Calculations on Ba2O6SnZr (Fm-3m) (at 8 GPa) with PBEsol (remark: doubtful) yield a hole mass (harmonic mean over directions) of 1.148 m_e.
Calculations on Al3As2P (P3m1) with revPBE yield a hole mass (harmonic mean over directions) of 0.268 m_e, a shear modulus (Hill average) of 42.74 GPa, a Young's modulus (Hill average) of 106.5 GPa, an elastic constant C11 of 134.5 GPa and an elastic constant C12 of 41.92 GPa.
With PBEsol, we obtain for Pb2HfTiO6 (P4mm) a hole mass (harmonic mean over directions) of 0.512 m_e.
With optB86b-vdW, we obtain for MoWTe4 (P-6m2) (remark: doubtful) a hole mass (harmonic mean over directions) of 1.406 m_e.
With PW91, we obtain for sodium bromide (NaBr) (Pm-3m) a hole mass (harmonic mean over directions) of 1.013 m_e.
With LDA, we obtain for Ge3Se3SnTe (Pm) (biaxially strained by +0.8% in the (001) plane) a hole mass (harmonic mean over directions) of 0.327 m_e, an energy relative to the unstrained cell of 0.873 meV/atom and a mean in-plane stress, positive in tension of 0.713 GPa.
Calculations on BiSe4Ta (I41/amd) with PBE (remark: doubtful) yield a hole mass (harmonic mean over directions) of 3.500 m_e.
Calculations on BaCdF4 (R-3m) with r2SCAN (remark: doubtful) yield a hole mass (harmonic mean over directions) of 3.443 m_e.
With PBE, we obtain for HfSSe (R3m) (+2% [1-100] uniaxial strain) a hole mass (harmonic mean over directions) of 0.353 m_e, an energy relative to the unstrained cell of 1.803 meV/atom and a uniaxial stress, positive in tension of 1.365 GPa.
With r²SCAN+D3(BJ), we obtain for Al8S3Se3Te2 (Cm) ((100)-plane biaxial strain: -2.25%, cell clamped out of plane) a hole mass (harmonic mean over directions) of 0.364 m_e, an energy relative to the unstrained cell of 10.71 meV/atom and a mean in-plane stress, positive in tension of -3.116 GPa.
With PBEsol, we obtain for Mg7Se8Zn (Cmmm) (remark: doubtful) a hole mass (harmonic mean over directions) of 0.594 m_e.
Calculations on O6Sr2TiZr (P4/mcc) with LAK (remark: doubtful) yield a hole mass (harmonic mean over directions) of 2.304 m_e.